Calculated properties

According to r²SCAN+U, BaGdKMo3O12 (Cc, no. 9) (remark: without LO-TO splitting) has a highest optical phonon frequency at Γ of 956 cm^-1. According to DFT-r2SCAN, Pr3Rh2Sn7 (Cmmm, no. 65) has a rigidity modulus of 34 GPa and a Young's modulus of elasticity of 90 GPa. At the DFT-r2SCAN level, La3MgO (Pm-3m) shows an electrical resistivity due to phonon scattering at room temperature in the direction of highest conductivity (r²SCAN plus any spin-orbit coupling correction) of 26.01 μΩ·cm. According to revTPSS, Mg2Sc3Tc (Cmmm, no. 65) has a magnetic moment per atom of 0.00 Bohr magnetons per atom. At the DFT-r2SCAN level, the (0001) facet of Mg3Nb6O11 (P-3m1, no. 164) shows a surface energy σ of 1.62 J/m². At the r²SCAN+rVV10 level, InNbS2 (P-6m2, no. 187) shows a volume per atom of 19.7 Å³ per atom. According to DFT-r2SCAN, GeK2O15Si6 (Cc, no. 9) has an optical dielectric constant calculated with r2SCAN of 2.47. At the r²SCAN+U level, Cu2O3Sr (Cmmm, no. 65) shows a rigidity modulus of 52 GPa and a Young's modulus of elasticity of 134 GPa. According to DFT-HSE06, AsBiMoO6 (C2, no. 5) has a volume per atom of 15.9 Å³ per atom. According to Boltzmann equation in r²SCAN+rVV10, SrTh2Te5 (I4/mcm) has a Wigner coherence term as a fraction of the total lattice thermal conductivity at room temperature (r2SCAN, Boltzmann transport) of 25.73 %, a lattice thermal conductivity anisotropy κ_max/κ_min at room temperature (dispersion-corrected r2SCAN) of 2.59, a lattice thermal conductivity along the least conductive direction at room temperature (dispersion-corrected r2SCAN) of 0.27 W/(m K), a r2SCAN+vdW average phonon linewidth-to-frequency ratio at room temperature of 7.0 % and an average κL at room temperature (BTE, r2SCAN) of 0.56 W/(m K). At the DFT-r2SCAN level, O5SiV2 (P-1, no. 2) shows an incompressibility of 159 GPa. At the DFT-HSE06 level, Y6IrO12 (R-3) shows a theoretical band gap Eg of 2.20 eV. At the DFT-HSE06 level, HgMgP4Si2 (I-4, no. 82) shows a heat of formation of -0.33 eV/atom. At the r²SCAN+rVV10 level, CrFS (Pmmn, no. 59) shows a heat of formation of -1.85 eV/atom. At the DFT-r2SCAN level, the (110) surface of Li2Tl2GeTe4 (Ibam) shows a surface energy σ of 0.17 J/m². According to derived from AMSET without the carriers' screening of phonons (r²SCAN's bands fitted to HSE06's, with spin-orbit coupling), and from the phonons' Boltzmann equation (r²SCAN), O6Sb2Zn (P4_2/mnm, no. 136) has a peak n-type ZT at 900 K with the lattice thermal conductivity scaled from 300 K of 0.0392.